Relaxed structures from a DFT study of interstitial B in Ge4SeS3 (P-1)

They can include metastable forms and reference structures, such as a clean host or a free molecule. Learned potentials proposed many of the starting structures, and made any amorphous part.

A periodic cell (BGe32S24Se8, charge +1), relaxed in r2SCAN+rVV10 with forces of up to 0.16 eV/Å left:
65
Lattice="2.3529 -11.3034 -0.0003 -11.5463 -0.0593 -0.0006 -3.515 2.8268 -10.6645" pbc="T T T"
Ge -2.393 -1.679 -9.564
Ge -4.686 -4.523 -9.55
Ge -6.858 -7.436 -9.434
Ge -8.063 -1.795 -9.431
Ge -11.481 0.973 -9.373
Ge -5.71 1.037 -9.365
Ge -1.112 -7.336 -9.337
Ge -10.411 -4.668 -9.243
S -4.778 -2.093 -9.178
S -9.208 -7.914 -9.088
S -3.461 -7.832 -9.097
S -7.012 -5.009 -9.089
S -10.45 -2.253 -9.104
S -13.9 0.649 -9.091
S -8.108 0.636 -9.082
S -12.829 -4.978 -8.802
S -4.011 -4.858 -7.215
B -2.194 -4.333 -7.209
Se -1.925 -2.231 -7.053
S -10.977 0.555 -7.014
S -5.205 0.68 -7.01
Se -6.328 -7.787 -6.945
Se -0.566 -7.757 -6.878
S -9.788 -5.07 -6.931
Se -7.612 -2.144 -6.932
Ge -3.828 -7.318 -6.767
Ge -5.085 -1.739 -6.756
Ge -9.592 -7.495 -6.718
Ge -7.42 -4.663 -6.699
Ge -10.87 -1.865 -6.747
Ge -8.579 0.955 -6.709
Ge -2.822 1.009 -6.716
Ge -1.544 -4.658 -5.218
Ge -9.863 -9.592 -4.003
Ge -4.18 -9.461 -3.999
Ge -7.648 -6.846 -3.953
Ge -10.913 -3.93 -3.995
Ge -5.56 -3.81 -3.99
Ge -8.761 -1.299 -3.965
Ge -3.05 -1.026 -4.038
Ge -1.683 -6.769 -3.804
Se -5.156 -6.326 -3.793
Se -12.097 -0.815 -3.789
S -7.492 -9.258 -3.704
S -1.762 -9.113 -3.714
Se -10.781 -6.463 -3.66
S -2.989 -3.471 -3.713
Se -6.309 -0.663 -3.749
S -8.297 -3.674 -3.644
S 1.206 -9.196 -1.598
S -4.612 -9.143 -1.632
S -2.292 -6.28 -1.599
S -5.652 -3.515 -1.567
S 0.01 -3.522 -1.639
S -9.204 -0.779 -1.618
S -3.437 -0.652 -1.649
S -7.942 -6.456 -1.549
Ge -6.998 -9.642 -1.341
Ge -1.181 -9.549 -1.314
Ge -4.725 -6.73 -1.308
Ge -8.044 -3.989 -1.285
Ge -2.367 -3.848 -1.322
Ge -11.576 -1.16 -1.283
Ge -5.803 -1.089 -1.252
Ge -10.312 -6.858 -1.174

A periodic cell (BGe32S24Se8, charge -1), relaxed in r2SCAN+rVV10 with forces of up to 0.16 eV/Å left:
65
Lattice="2.3529 -11.3034 -0.0003 -11.5463 -0.0593 -0.0006 -3.515 2.8268 -10.6645" pbc="T T T"
Ge -4.702 -4.453 -9.609
Ge -2.425 -1.641 -9.602
Ge -6.864 -7.408 -9.453
Ge -8.09 -1.78 -9.461
Ge -11.486 1.013 -9.391
Ge -5.703 1.062 -9.39
Ge -1.115 -7.27 -9.318
Ge -10.467 -4.633 -9.249
S -4.811 -2.04 -9.201
S -9.209 -7.888 -9.075
S -3.457 -7.793 -9.097
S -7.03 -4.986 -9.104
S -10.485 -2.228 -9.112
S -13.91 0.703 -9.12
S -8.104 0.654 -9.087
S -12.859 -4.932 -8.727
S -4.065 -4.761 -7.254
B -2.24 -4.24 -7.137
Se -1.981 -2.151 -7.103
Se -6.322 -7.764 -6.961
S -10.968 0.578 -7.029
S -5.206 0.706 -7.019
Se -0.596 -7.748 -6.866
S -9.805 -5.039 -6.938
Se -7.641 -2.13 -6.95
Ge -3.84 -7.203 -6.771
Ge -9.629 -7.45 -6.661
Ge -7.435 -4.644 -6.709
Ge -10.939 -1.85 -6.736
Ge -5.098 -1.721 -6.742
Ge -8.565 0.966 -6.715
Ge -2.818 1.02 -6.742
Ge -1.712 -4.636 -5.108
Ge -3.701 -9.351 -4.093
Ge -11.053 -3.919 -4.113
Ge -9.828 -9.552 -3.99
Ge -2.087 -6.852 -3.994
Ge -7.701 -6.834 -3.962
Ge -5.613 -3.713 -3.983
Ge -8.764 -1.383 -4
Ge -3.234 -0.835 -3.984
S -1.328 -9.623 -3.771
Se -10.976 -6.488 -3.751
Se -5.237 -6.259 -3.8
Se -12.194 -0.769 -3.832
Se -6.326 -0.685 -3.764
S -7.419 -9.251 -3.748
S -8.244 -3.737 -3.695
S -3.051 -3.423 -3.662
S -4.432 -9.104 -1.75
S -2.39 -6.227 -1.688
S -0.081 -3.496 -1.733
S -9.231 -0.813 -1.668
S 1.304 -9.185 -1.592
S -8.022 -6.451 -1.575
S -5.707 -3.509 -1.548
S -3.457 -0.75 -1.538
Ge -6.841 -9.659 -1.45
Ge -1.113 -9.608 -1.412
Ge -8.106 -3.99 -1.353
Ge -2.467 -3.825 -1.375
Ge -11.639 -1.161 -1.367
Ge -10.404 -6.823 -1.313
Ge -4.713 -6.726 -1.327
Ge -5.846 -1.09 -1.264

A periodic cell (BGe32S24Se8, atomic moments summing to 0.6 μB), relaxed in r2SCAN+rVV10 with forces of up to 0.33 eV/Å left:
65
Lattice="2.3529 -11.3034 -0.0003 -11.5463 -0.0593 -0.0006 -3.515 2.8268 -10.6645" pbc="T T T"
Ge -4.696 -4.457 -9.6
Ge -2.41 -1.617 -9.586
Ge -6.854 -7.397 -9.453
Ge -8.075 -1.779 -9.455
Ge -11.492 1.018 -9.382
Ge -5.706 1.079 -9.384
Ge -1.101 -7.277 -9.339
Ge -10.431 -4.631 -9.26
S -4.796 -2.04 -9.192
S -9.211 -7.874 -9.092
S -3.444 -7.783 -9.106
S -7.021 -4.982 -9.107
S -10.462 -2.221 -9.115
S -13.915 0.718 -9.11
S -8.11 0.657 -9.106
S -12.834 -4.924 -8.801
S -4.006 -4.775 -7.256
B -2.202 -4.227 -7.22
Se -1.954 -2.153 -7.109
Se -6.32 -7.747 -6.966
Se -7.624 -2.113 -6.953
S -10.967 0.58 -7.029
S -5.211 0.704 -7.018
Se -0.581 -7.725 -6.881
S -9.793 -5.041 -6.949
Ge -3.815 -7.235 -6.77
Ge -10.907 -1.846 -6.756
Ge -5.091 -1.719 -6.763
Ge -9.593 -7.457 -6.705
Ge -7.422 -4.629 -6.703
Ge -8.567 0.989 -6.732
Ge -2.827 1.036 -6.726
Ge -1.672 -4.685 -5.208
Ge -3.871 -9.518 -4.068
Ge -9.851 -9.549 -3.991
Ge -1.897 -6.878 -3.965
Ge -7.683 -6.815 -3.986
Ge -11.03 -3.963 -4.004
Ge -5.508 -3.827 -4.014
Ge -8.832 -1.222 -4.001
Ge -3.218 -0.851 -3.975
Se -5.197 -6.337 -3.812
Se -12.195 -0.772 -3.826
Se -6.349 -0.743 -3.76
S -1.457 -9.547 -3.741
S -7.452 -9.219 -3.738
Se -10.908 -6.489 -3.698
S -8.489 -3.616 -3.699
S -3.039 -3.442 -3.724
S -4.492 -9.154 -1.72
S -2.34 -6.255 -1.655
S -0.083 -3.492 -1.683
S -9.259 -0.75 -1.658
S 1.267 -9.198 -1.59
S -8.02 -6.407 -1.592
S -5.757 -3.534 -1.605
S -3.459 -0.756 -1.548
Ge -6.903 -9.61 -1.406
Ge -1.146 -9.618 -1.362
Ge -2.478 -3.851 -1.375
Ge -11.659 -1.126 -1.352
Ge -4.685 -6.752 -1.332
Ge -8.148 -3.971 -1.34
Ge -10.383 -6.843 -1.24
Ge -5.85 -1.12 -1.241

A periodic cell (BGe32S24Se8, charge -3), relaxed in r2SCAN+rVV10 with forces of up to 0.40 eV/Å left:
65
Lattice="2.3529 -11.3034 -0.0003 -11.5463 -0.0593 -0.0006 -3.515 2.8268 -10.6645" pbc="T T T"
Ge -6.81 -7.403 -9.538
Ge -1.099 -7.379 -9.453
Ge -2.257 -1.753 -9.512
Ge -8.049 -1.746 -9.455
Ge -11.49 1.045 -9.478
Ge -5.738 1.119 -9.458
Ge -4.484 -4.659 -9.422
Ge -10.319 -4.627 -9.379
S -13.876 0.607 -9.352
S -9.26 -7.854 -9.137
S -12.696 -5.026 -9.054
S -6.877 -5.011 -9.089
S -10.415 -2.202 -9.093
S -4.611 -2.177 -9.126
S -8.118 0.667 -9.102
S -3.464 -7.795 -9.013
S -10.98 0.649 -7.073
S -5.202 0.679 -7.133
Se -0.564 -7.762 -6.989
S -9.735 -5.044 -7.034
S -4 -5.019 -6.973
Se -7.507 -2.146 -6.968
Se -1.774 -2.088 -6.98
Se -6.349 -7.794 -6.934
Ge -2.806 1.005 -6.862
Ge -9.586 -7.474 -6.767
Ge -4.993 -1.713 -6.766
Ge -7.359 -4.676 -6.726
Ge -10.833 -1.728 -6.706
Ge -8.584 1.005 -6.695
Ge -3.84 -7.427 -6.584
Ge -1.643 -4.632 -6.639
S -0.99 -9.878 -4.382
Ge -10.07 -9.5 -4.003
Ge -7.667 -6.884 -3.956
Ge -11.143 -3.897 -3.989
Ge -5.15 -3.896 -4.027
Ge -8.869 -1.064 -3.971
Ge -3.214 -1.001 -3.952
Ge -4.088 -9.404 -3.8
Ge -2.046 -6.872 -3.79
Se -11.022 -6.413 -3.765
Se -12.163 -0.757 -3.807
Se -5.174 -6.422 -3.7
S -2.809 -3.716 -3.699
S -8.734 -3.494 -3.707
Se -6.365 -0.69 -3.741
S -7.441 -9.21 -3.596
B -2.06 -8.942 -3.258
S 1.009 -9.122 -1.652
S -5.752 -3.536 -1.65
S -8.105 -6.356 -1.601
S -0.04 -3.495 -1.635
S -9.258 -0.685 -1.612
S -3.542 -0.555 -1.592
S -4.714 -9.138 -1.46
S -2.375 -6.271 -1.46
Ge -8.161 -3.931 -1.383
Ge -2.473 -3.847 -1.383
Ge -7.098 -9.547 -1.296
Ge -1.466 -9.385 -1.319
Ge 1.036 -6.739 -1.322
Ge -11.635 -1.128 -1.311
Ge -5.852 -1.108 -1.293
Ge -4.735 -6.725 -1.176

A periodic cell (BGe32S24Se8, charge -2, atomic moments summing to 0.6 μB), relaxed in r2SCAN+rVV10 with forces of up to 0.40 eV/Å left:
65
Lattice="2.3529 -11.3034 -0.0003 -11.5463 -0.0593 -0.0006 -3.515 2.8268 -10.6645" pbc="T T T"
Ge -6.828 -7.41 -9.487
Ge -1.099 -7.377 -9.451
Ge -2.254 -1.754 -9.513
Ge -8.05 -1.749 -9.455
Ge -11.481 1.035 -9.48
Ge -10.313 -4.629 -9.378
Ge -4.501 -4.634 -9.4
Ge -5.74 1.109 -9.446
S -13.875 0.616 -9.348
S -9.236 -7.856 -9.129
S -12.695 -5.023 -9.073
S -6.892 -5.008 -9.072
S -10.414 -2.208 -9.099
S -4.617 -2.18 -9.129
S -8.126 0.666 -9.095
S -3.465 -7.8 -9.023
S -10.98 0.642 -7.077
S -5.189 0.666 -7.12
Se -0.569 -7.757 -6.992
S -9.745 -5.043 -7.028
S -3.992 -5.013 -6.987
Se -7.521 -2.134 -6.966
Se -1.785 -2.081 -6.982
Se -6.359 -7.785 -6.939
Ge -2.795 1.01 -6.897
Ge -9.593 -7.466 -6.75
Ge -5.005 -1.726 -6.766
Ge -7.376 -4.659 -6.711
Ge -1.631 -4.62 -6.67
Ge -10.841 -1.738 -6.719
Ge -8.599 1.001 -6.71
Ge -3.834 -7.419 -6.612
S -0.954 -9.871 -4.378
Ge -10.013 -9.499 -3.984
Ge -7.655 -6.883 -3.969
Ge -11.145 -3.889 -3.991
Ge -5.15 -3.912 -4.042
Ge -8.901 -1.08 -3.97
Ge -3.221 -1.03 -3.941
Ge -2.031 -6.83 -3.786
Se -11.046 -6.405 -3.758
Se -12.189 -0.749 -3.798
Ge -4.075 -9.436 -3.718
Se -5.165 -6.433 -3.71
S -2.805 -3.722 -3.707
S -8.736 -3.503 -3.713
Se -6.397 -0.675 -3.739
S -7.403 -9.225 -3.624
B -2.037 -8.916 -3.316
S -5.753 -3.533 -1.668
S 1.032 -9.114 -1.641
S -8.102 -6.361 -1.619
S -0.036 -3.492 -1.634
S -9.284 -0.689 -1.612
S -3.56 -0.566 -1.58
S -2.372 -6.27 -1.465
S -4.704 -9.137 -1.433
Ge -8.158 -3.936 -1.392
Ge -2.464 -3.844 -1.384
Ge -7.102 -9.557 -1.303
Ge -1.438 -9.404 -1.347
Ge -10.5 -6.783 -1.307
Ge -11.654 -1.134 -1.29
Ge -5.876 -1.115 -1.279
Ge -4.735 -6.708 -1.177

A periodic cell (BGe32S24Se8, charge +3), relaxed in r2SCAN+rVV10 with forces of up to 0.10 eV/Å left:
65
Lattice="2.3529 -11.3034 -0.0003 -11.5463 -0.0593 -0.0006 -3.515 2.8268 -10.6645" pbc="T T T"
Ge -12.767 -7.327 -10.504
Ge -4.786 -4.37 -9.954
Ge -6.906 -7.396 -9.416
Ge -8.1 -1.729 -9.401
Ge -2.325 -1.729 -9.397
Ge -11.508 1.022 -9.356
Ge -10.272 -4.702 -9.274
Ge -5.628 1.046 -9.266
S -3.205 -7.643 -9.151
S -12.78 -5.293 -9.191
S -7.057 -4.962 -9.168
S -4.737 -2.049 -9.157
S -9.302 -7.859 -9.077
S -10.473 -2.254 -9.09
S -13.913 0.661 -9.082
S -8.068 0.709 -9.073
B -2.234 -6.411 -8.014
S -3.516 -5.367 -7.04
S -10.939 0.604 -7.013
Se -6.488 -7.758 -6.875
S -9.795 -5.011 -6.929
Se -7.62 -2.097 -6.921
S -5.195 0.652 -6.924
Se -0.86 -7.557 -6.801
Se -1.85 -2.009 -6.849
Ge -9.755 -7.4 -6.727
Ge -7.413 -4.608 -6.742
Ge -10.84 -1.798 -6.729
Ge -5.092 -1.777 -6.747
Ge -8.58 1.004 -6.704
Ge -2.86 1.105 -6.723
Ge -4.221 -7.395 -5.798
Ge -1.781 -4.267 -5.683
Ge -1.701 -6.903 -4.251
Ge -9.741 -9.67 -4.162
Ge -7.73 -6.852 -3.965
Ge -5.448 -3.795 -3.96
Ge -8.8 -1.186 -3.999
Ge -3.06 -1.001 -3.956
Ge -4.086 -9.584 -3.903
Ge -10.952 -3.943 -3.944
Se -10.84 -6.474 -3.753
Se -12.065 -0.849 -3.778
S -7.428 -9.255 -3.691
S -1.689 -9.24 -3.724
Se -5.219 -6.33 -3.665
S -8.58 -3.595 -3.674
S -2.999 -3.474 -3.677
Se -6.294 -0.772 -3.738
S 1.138 -9.128 -1.727
S -8.057 -6.392 -1.583
S 0.085 -3.618 -1.569
S -5.748 -3.545 -1.582
S -9.183 -0.772 -1.611
S -3.444 -0.668 -1.564
S -4.492 -9.237 -1.535
S -2.26 -6.352 -1.495
Ge -1.27 -9.58 -1.364
Ge -6.899 -9.673 -1.345
Ge -10.421 -6.745 -1.263
Ge -8.146 -3.955 -1.276
Ge -11.538 -1.246 -1.308
Ge -2.284 -3.941 -1.197
Ge -5.828 -1.127 -1.2
Ge -4.595 -6.85 -1.027

A periodic cell (BGe32S24Se8, charge +3), relaxed in r2SCAN+rVV10 with forces of up to 0.15 eV/Å left:
65
Lattice="2.3529 -11.3034 -0.0003 -11.5463 -0.0593 -0.0006 -3.515 2.8268 -10.6645" pbc="T T T"
Ge -10.403 -4.378 -9.945
Ge -1.255 -7.484 -9.711
Ge -4.674 -4.566 -9.622
Ge -2.295 -1.702 -9.589
Ge -6.843 -7.49 -9.438
Ge -8.009 -1.808 -9.374
Ge -11.387 0.99 -9.373
Ge -5.691 1.035 -9.326
S -10.411 -2.099 -9.159
S -4.706 -2.1 -9.227
S -9.201 -7.907 -9.075
S -3.542 -7.854 -9.126
S -6.974 -5.065 -9.073
S -13.811 0.633 -9.127
S -12.641 -5.097 -8.98
S -8.036 0.59 -9.026
B -11.642 -5.788 -7.634
S -10.056 -5.099 -7.163
Se -0.574 -7.534 -6.983
S -4.248 -4.879 -7.017
Se -1.864 -1.956 -6.961
S -10.877 0.577 -6.997
S -5.049 0.674 -6.999
Se -6.338 -7.875 -6.925
Se -7.499 -2.282 -6.904
Ge -5.059 -1.698 -6.753
Ge -9.528 -7.462 -6.722
Ge -3.871 -7.326 -6.733
Ge -6.785 -4.732 -6.654
Ge -10.824 -1.825 -6.74
Ge -2.629 0.692 -6.745
Ge -8.506 0.91 -6.654
Ge -2.165 -4.257 -5.769
Ge -4.104 -9.51 -4.003
Ge -8.869 -1.166 -3.988
Ge -3.125 -0.989 -3.968
Ge -9.843 -9.575 -3.943
Ge -7.606 -6.861 -3.94
Ge -11.089 -3.937 -3.884
Ge -5.457 -3.877 -3.95
Ge -1.858 -6.752 -3.846
Se -6.35 -0.741 -3.782
S -7.465 -9.242 -3.653
S -1.724 -9.124 -3.672
Se -10.903 -6.444 -3.706
Se -5.124 -6.393 -3.715
S -8.733 -3.581 -3.654
S -3.082 -3.417 -3.705
Se -12.127 -0.794 -3.738
S -4.569 -9.216 -1.612
S -5.807 -3.51 -1.619
S -9.233 -0.726 -1.61
S -3.491 -0.668 -1.616
S 1.197 -9.183 -1.538
S -8.069 -6.357 -1.509
S 0.049 -3.505 -1.494
S -2.253 -6.399 -1.439
Ge -6.947 -9.63 -1.318
Ge -1.229 -9.572 -1.301
Ge -8.187 -3.871 -1.29
Ge -11.602 -1.139 -1.267
Ge -5.88 -1.081 -1.285
Ge -10.448 -6.831 -1.243
Ge -4.647 -6.817 -1.24
Ge -2.228 -4.021 -0.795

A periodic cell (BGe32S24Se8, charge +2, atomic moments summing to 0.6 μB), relaxed in r2SCAN+rVV10 with forces of up to 0.31 eV/Å left:
65
Lattice="2.3529 -11.3034 -0.0003 -11.5463 -0.0593 -0.0006 -3.515 2.8268 -10.6645" pbc="T T T"
Ge -7.021 -7.344 -9.529
Ge -1.171 -7.341 -9.472
Ge -4.704 -4.484 -9.531
Ge -8.085 -1.786 -9.462
Ge -10.338 -4.605 -9.391
Ge -2.309 -1.753 -9.425
Ge -11.476 1.046 -9.354
Ge -5.747 1.086 -9.386
S -3.568 -7.731 -9.059
S -12.743 -5.011 -9.125
S -7.07 -4.934 -9.136
S -10.468 -2.189 -9.115
S -4.723 -2.094 -9.099
S -13.864 0.601 -9.091
S -8.109 0.648 -9.141
S -9.327 -7.84 -9.024
B -4.287 -7.035 -7.439
S -4.139 -5.152 -7.205
Se -6.206 -7.681 -7.082
Se -0.719 -7.785 -6.958
S -9.873 -4.984 -7.016
Se -7.624 -2.093 -6.958
S -10.908 0.653 -7.016
S -5.207 0.719 -7.02
Se -1.838 -2.153 -6.938
Ge -1.705 -4.686 -6.782
Ge -8.51 0.998 -6.784
Ge -2.798 0.982 -6.752
Ge -9.715 -7.358 -6.651
Ge -7.483 -4.622 -6.726
Ge -10.829 -1.786 -6.737
Ge -5.121 -1.725 -6.71
Ge -3.256 -7.836 -5.715
Ge -9.907 -9.552 -3.97
Ge -7.722 -6.771 -4.007
Ge -11.14 -3.849 -3.996
Ge -5.327 -3.828 -4.014
Ge -8.915 -1.076 -3.982
Ge -3.081 -1.092 -3.969
Ge -3.998 -9.57 -3.836
Ge -1.81 -6.876 -3.773
Se -10.958 -6.42 -3.762
Se -5.196 -6.375 -3.836
Se -12.114 -0.77 -3.783
Se -6.346 -0.736 -3.796
S -7.531 -9.156 -3.705
S -8.767 -3.483 -3.709
S -2.954 -3.51 -3.703
S -1.651 -9.23 -3.46
S -5.824 -3.526 -1.65
S 1.217 -9.163 -1.559
S -4.634 -9.133 -1.592
S -8.078 -6.32 -1.639
S -2.358 -6.282 -1.574
S -0.051 -3.477 -1.622
S -9.253 -0.669 -1.61
S -3.441 -0.744 -1.561
Ge -8.228 -3.895 -1.35
Ge -7.051 -9.564 -1.346
Ge -4.764 -6.7 -1.313
Ge -2.441 -3.813 -1.346
Ge -11.634 -1.117 -1.28
Ge -5.835 -1.127 -1.252
Ge -10.421 -6.803 -1.219
Ge -1.14 -9.651 -1.124

A periodic cell (BGe32S24Se8, charge +2, atomic moments summing to 0.6 μB), relaxed in r2SCAN+rVV10 with forces of up to 0.20 eV/Å left:
65
Lattice="2.3529 -11.3034 -0.0003 -11.5463 -0.0593 -0.0006 -3.515 2.8268 -10.6645" pbc="T T T"
B -10.742 -7.853 -10.56
Ge -6.924 -7.291 -9.721
Ge -8.057 -1.756 -9.498
Ge -4.537 -4.605 -9.384
Ge -2.307 -1.805 -9.437
Ge -11.543 0.85 -9.393
Ge -5.622 0.941 -9.356
Ge -12.538 -7.455 -9.301
Ge -10.221 -4.641 -9.28
S -9.386 -7.949 -9.192
S -3.294 -7.891 -9.164
S -12.62 -5.126 -9.09
S -6.943 -4.95 -9.076
S -10.415 -2.247 -9.1
S -8.074 0.637 -9.12
S -4.663 -2.208 -9.049
S -13.915 0.52 -9.001
Se -6.393 -7.807 -7.151
S -4.005 -5.054 -7.034
S -10.967 0.601 -7.032
S -5.166 0.606 -6.962
Se -0.59 -7.835 -6.916
S -9.77 -5.042 -6.944
Se -7.514 -2.181 -6.902
Se -1.758 -2.192 -6.942
Ge -3.891 -7.449 -6.762
Ge -8.596 1.019 -6.792
Ge -7.364 -4.738 -6.662
Ge -1.641 -4.708 -6.675
Ge -10.823 -1.793 -6.737
Ge -4.978 -1.787 -6.659
Ge -9.684 -7.419 -6.577
Ge -2.791 0.911 -6.63
Ge -8.64 -1.285 -4.617
Ge -1.949 -6.758 -3.966
Ge -11.086 -3.891 -4.009
Ge -5.303 -3.861 -3.965
Ge -3.028 -1.117 -3.985
Ge -9.884 -9.57 -3.876
Ge -4.16 -9.516 -3.949
Ge -7.705 -6.796 -3.947
Se -10.969 -6.44 -3.809
Se -5.197 -6.391 -3.763
S -8.695 -3.556 -3.753
S -2.922 -3.525 -3.679
Se -12.058 -0.78 -3.678
Se -6.336 -0.72 -3.742
S -1.79 -9.154 -3.634
S -7.528 -9.179 -3.461
S 1.132 -9.135 -1.553
S -8.134 -6.27 -1.605
S -2.252 -6.326 -1.605
S -5.806 -3.523 -1.587
S -0.006 -3.535 -1.616
S -3.505 -0.693 -1.621
S -4.586 -9.094 -1.51
Ge -8.228 -3.831 -1.37
Ge -1.241 -9.598 -1.296
Ge -4.615 -6.661 -1.273
Ge 1.036 -6.693 -1.304
Ge -2.385 -3.92 -1.336
Ge -5.873 -1.12 -1.26
Ge -0.219 -1.161 -1.187
S -9.442 -0.693 -1.172
Ge -6.922 -8.907 -1.144

A periodic cell (BGe32S24Se8, charge +1), relaxed in r2SCAN+rVV10 with forces of up to 0.35 eV/Å left:
65
Lattice="2.3529 -11.3034 -0.0003 -11.5463 -0.0593 -0.0006 -3.515 2.8268 -10.6645" pbc="T T T"
Ge -1.111 -7.392 -9.584
Ge -10.365 -4.587 -9.49
Ge -4.655 -4.536 -9.477
Ge -2.348 -1.674 -9.509
Ge -6.794 -7.422 -9.384
Ge -8.028 -1.78 -9.42
Ge -11.459 0.961 -9.308
Ge -5.685 0.993 -9.346
S -12.765 -4.993 -9.171
S -9.154 -7.911 -9.073
S -3.429 -7.877 -9.131
S -10.41 -2.197 -9.106
S -4.709 -2.138 -9.082
S -6.98 -5.01 -8.971
S -8.085 0.635 -9.045
S -13.884 0.654 -8.999
B -1.948 -4.433 -7.471
S -3.744 -4.946 -7.205
S -9.913 -5.063 -7.055
Se -1.802 -2.38 -7.07
Se -0.533 -7.723 -7.018
S -10.951 0.552 -6.965
S -5.2 0.651 -6.965
Se -6.254 -7.771 -6.91
Se -7.57 -2.132 -6.901
Ge -9.555 -7.48 -6.754
Ge -3.709 -7.389 -6.779
Ge -10.805 -1.887 -6.735
Ge -5.039 -1.777 -6.677
Ge -8.547 0.971 -6.665
Ge -7.469 -4.625 -6.603
Ge -2.851 0.999 -6.618
Ge -0.74 -5.246 -5.939
Ge -4.112 -9.521 -3.961
Ge -9.877 -9.576 -3.948
Ge -7.675 -6.789 -3.904
Ge -5.298 -3.871 -3.943
Ge -8.835 -1.167 -3.945
Ge -3.076 -1.119 -3.943
Ge -1.816 -6.751 -3.84
Ge -11.034 -3.986 -3.827
S -7.507 -9.2 -3.663
S -1.721 -9.154 -3.667
Se -5.147 -6.392 -3.743
S -2.917 -3.513 -3.654
Se -12.107 -0.816 -3.746
Se -6.332 -0.745 -3.714
S -8.649 -3.58 -3.633
Se -10.864 -6.48 -3.48
S -4.587 -9.178 -1.593
S -5.754 -3.537 -1.573
S -9.233 -0.724 -1.574
S -3.451 -0.703 -1.575
S 1.2 -9.222 -1.546
S -8.007 -6.383 -1.504
S -2.294 -6.303 -1.525
S -0.034 -3.46 -1.488
Ge -6.972 -9.605 -1.322
Ge -1.21 -9.592 -1.294
Ge -4.68 -6.759 -1.251
Ge -8.139 -3.95 -1.268
Ge -2.447 -3.86 -1.282
Ge -11.611 -1.107 -1.252
Ge -5.829 -1.117 -1.22
Ge -10.377 -6.88 -1.035

A periodic cell (BGe32S24Se8, charge +1), relaxed in r2SCAN+rVV10 with forces of up to 0.22 eV/Å left:
65
Lattice="2.3529 -11.3034 -0.0003 -11.5463 -0.0593 -0.0006 -3.515 2.8268 -10.6645" pbc="T T T"
Ge -7.023 -7.373 -9.564
Ge -1.178 -7.376 -9.46
Ge -4.677 -4.506 -9.525
Ge -10.325 -4.649 -9.374
Ge -8.051 -1.814 -9.443
Ge -2.29 -1.773 -9.406
Ge -5.729 1.08 -9.368
Ge -11.476 1.016 -9.35
S -3.568 -7.748 -9.075
S -12.729 -5.038 -9.107
S -7.051 -4.959 -9.124
S -10.436 -2.227 -9.094
S -4.694 -2.112 -9.076
S -13.857 0.581 -9.063
S -8.091 0.617 -9.12
S -9.329 -7.874 -9.035
B -4.277 -7.076 -7.425
S -4.144 -5.176 -7.209
Se -6.228 -7.698 -7.118
S -9.842 -5.029 -7.004
S -10.9 0.63 -7.009
S -5.202 0.698 -6.999
Se -0.697 -7.795 -6.947
Se -1.808 -2.177 -6.924
Se -7.59 -2.128 -6.936
Ge -1.725 -4.723 -6.762
Ge -8.51 1.008 -6.764
Ge -9.701 -7.408 -6.658
Ge -7.448 -4.671 -6.721
Ge -10.808 -1.809 -6.714
Ge -5.095 -1.745 -6.68
Ge -2.801 0.982 -6.715
Ge -3.33 -7.847 -5.711
Ge -9.918 -9.575 -3.955
Ge -7.703 -6.786 -3.998
Ge -11.064 -3.921 -3.974
Ge -5.284 -3.867 -3.997
Ge -8.842 -1.125 -3.96
Ge -3.063 -1.107 -3.952
Ge -4.07 -9.599 -3.853
Ge -1.8 -6.805 -3.817
Se -5.135 -6.427 -3.837
Se -12.094 -0.798 -3.767
Se -6.293 -0.813 -3.755
S -7.54 -9.174 -3.703
Se -10.841 -6.468 -3.738
S -8.705 -3.522 -3.667
S -2.921 -3.524 -3.683
S -1.709 -9.197 -3.47
S 1.204 -9.186 -1.555
S -8.01 -6.371 -1.608
S -5.755 -3.596 -1.617
S -0.003 -3.516 -1.608
S -9.226 -0.685 -1.598
S -3.429 -0.736 -1.557
S -4.631 -9.156 -1.547
S -2.315 -6.288 -1.521
Ge -7.043 -9.572 -1.331
Ge -4.715 -6.722 -1.297
Ge -8.156 -3.954 -1.308
Ge -2.4 -3.853 -1.316
Ge -11.602 -1.152 -1.274
Ge -1.174 -9.635 -1.154
Ge -10.381 -6.823 -1.225
Ge -5.803 -1.183 -1.244
